When the gas-phase dissociation EtCOMe⁺ → CH3CH2C(O)CH2 + H⁺ (parent molecule: 2-butanone) is calculated with ωB97M-V//ωB97X-D3(BJ) (remark: not checked against measurements), the ΔE_diss(0 K) is 8.15 eV.
When a Zn atom (bonded to 4 O; 3.12 Å from the defect) at interstitial H (charge +1; as a hydroxyl; nearest metals Ga at 2.4 Å, Ga at 2.6 Å, Zn at 2.6 Å, Zn at 2.9 Å and Ga at 3.0 Å) in amorphous InGaZnO4 of low density (5.53 g/cm³) is calculated with r²SCAN (remark: such values missed their lab check; a learned potential made the glass), the C_Q(⁶⁷Zn) is 35.0 MHz and the quadrupolar asymmetry is 0.14.
We ran ωB97M(2)//PBE0-D3(BJ) on gaseous TiF4 (10 Pa in 100 Pa of N2) (remark: not checked against measurements) and found that its log10 of the equilibrium monomer fraction at 100 °C, per formula unit is 0.0, its log10 of the equilibrium monomer fraction at 200 °C, per formula unit is 0.0, its log10 of the equilibrium monomer fraction at 300 °C, per formula unit is 0.0 and its log10 of the equilibrium monomer fraction at 400 °C, per formula unit is 0.0.
We ran rev-vdW-DF2 on the surface reaction SiH₃OC(CH₃)(CHC(CH₃)(O))(ads) → SiH₂OC(CH₃)(CHC(CH₃)(O))(ads) + H(ads) on CsCl-type RuSi(110) with Ru/Si termination (remark: it probably has a faster way to split) and found that its d(Si–H) at the transition state for the bond being cleaved is 3.08 angstrom, its modulus of the imaginary harmonic frequency of the transition structure on a rigid slab is 477 cm-1, its net adsorbate charge at the transition state from Bader analysis is -0.72 e and its E_ZPE(TS) − E_ZPE(IS) is -0.07 eV.
We ran r²SCAN + SOC on C15 HfW₂ (r2SCAN structure) and found that its Fermi velocity averaged over the Fermi surface is 6.73 ×10⁵ m/s.
We ran HSE06 on r²SCAN geometries (VASP) on Bi substituting for Ge at an intrinsic stacking fault (ISF) on (111) in Ge in Fd3̄m (charge 0, with its carrier, as in a heavily doped crystal, relative to its site in the bulk) (remark: not checked against measurements; the cell has little or no gap) and found that its segregation energy in a hexagonally stacked layer 0.4 Å from the fault centre is -0.106 eV and its segregation energy in a hexagonally stacked layer 2.9 Å from the fault centre is -0.058 eV.
We ran r²SCAN on Ga-site Fe at a c-type TSD in GaN in P6₃mc (Burgers vector [0001], line along [0001], lowest core structure found, one defect per 10.4 Å of line) (remark: this method missed its lab check in Si; an electronic state is unsure) and found that its segregation energy from the bulk (charge state 0) to the dislocation core (charge state +1), Fermi level at mid-gap, sign chosen so that positive means attraction is 1.14 eV, its defect–dislocation binding energy for q = +1, positive for attraction is 2.32 eV and its defect–dislocation binding energy for q = 0, positive for attraction is 0.98 eV.
When the gas-phase reaction SnMe2(NH2)2 → SnMe(NH2)2 + Me is calculated with PBE0-D3(BJ), the bond dissociation enthalpy at 298 K is 267.1 kJ mol⁻¹ and the reaction entropy ΔSr (298 K, 1 bar) is 164 J/(mol K).
When an O atom (bonded to 1 In and 2 Ga; 3.76 Å from the defect) at interstitial H (charge -1; as a hydroxyl; nearest metals Ga at 2.7 Å, In at 2.7 Å, In at 2.8 Å, In at 2.9 Å and In at 3.1 Å) in amorphous multicomponent oxide with In, Ga and Zn cations in a mole ratio of 2:2:1 is calculated with r²SCAN (remark: not checked against measurements; a learned potential made the glass; metals trap two of the electrons, and in HSE06 such forms are almost never as stable as charge +1; without the cell's charged background, about 0.2 eV higher per unit of positive charge; with the core hole its sign may differ), the ΔEB(O 1s, initial state) with respect to the pristine-film O average is -0.20 eV and the defect-induced initial-state shift in the O 1s binding energy of the same atom is 0.08 eV.
We ran transition-state theory on optB88-vdW//r²SCAN+rVV10 on tetrakis(dimethylamido)hafnium adsorbed on a full inhibitor layer of 1,3-dimethylimidazol-2-ylidene (bound by IMe + H* → C5H9N2*; 0.7 per nm²) on amorphous SiO2 with 4.1 OH per nm² (1.45 nm² cell) (remark: not checked against measurements; one patch of a glass that a learned potential made; the slab has a lower form; with estimated vibrations) and found that its Arrhenius activation energy of molecular desorption at 250 °C is 1.36 eV, its 150 °C rate constant for desorption as the intact molecule, as log10(k/s⁻¹) is 6.1, its 250 °C rate constant for desorption as the intact molecule, as log10(k/s⁻¹) is 9.2 and its 350 °C rate constant for desorption as the intact molecule, as log10(k/s⁻¹) is 11.3.
When B/Rh(111) (1.8 B atoms/nm², most stable site) is calculated with BEEF-vdW on rescaled rev-vdW-DF2 geometries (remark: the same calculation in rev-vdW-DF2 missed its lab check on pure metals), the binding energy of B to the surface with respect to gaseous BH₃ minus 3/2 H₂ (negative when exothermic) is -1.02 eV.
We ran rev-vdW-DF2 on CH₃C(CH₂)C(CH₃)CHO* → CH₃C(CH)C(CH₃)CHO* + H* on Ru(101̄5) (remark: not checked against measurements) and found that its ΔEr (each adsorbed species calculated separately) is 0.23 eV.
We ran B2GP-PLYP-D3(BJ)//ωB97X-D3(BJ) on gas-phase Co(CO)(NO) fragmentation yielding Co(NO) and CO (remark: not checked against measurements; a ground state's spin is unsure; lacks the spin-orbit correction) and found that its BDE at 0 K is 2.44 eV.
We ran r²SCAN+rVV10 on Co/GaS monolayer with one upper-face S monovacancy (one Co atom, no substrate) (at its deepest site) and found that its out-of-plane position relative to the sheet centre plane is 0.10 angstrom, its Bader charge of Co is -0.33 e, its Co magnetic moment (Hirshfeld) is 0.81 μ_B, its total magnetic moment is 1 μ_B and its shortest Co-Ga distance is 2.27 angstrom.
When HfCl₄/a-Al₂O₃ (7.2 F nm⁻²) (coverage 0.90 per nm², intact) is calculated with ωB97M-V//r²SCAN+rVV10 (remark: not checked against measurements; one small patch, and a learned potential made the glass; the surface is metastable, as it has a lower form; at best metastable, as a reacted form is lower in r2SCAN+rVV10), the E_ads (negative for stable adsorption) is -1.70 eV.
When AlMe3 adsorbed on β-Si3N4(0001) with 6.0 F and 6.0 NH per nm² (coverage 0.67 per nm², reacted: split into AlC2H6F (with F from the surface, unbound) and CH3 (on Si), 1 Al-C bond opened) is calculated with HSE06-D3//r²SCAN+rVV10 (remark: not checked against measurements; counts from the monomer, though the vapour can be largely dimers; other products may be lower), the reactive chemisorption energy, gas-phase reference (negative = exothermic) is -1.02 eV.